DFT results

LDA gives Li₂NbSbO₆ (R3, no. 146) (R3 order with 100% unlike pairs) an energy relative to the R3 ordering with 46% unlike pairs of -80.04 meV per atom.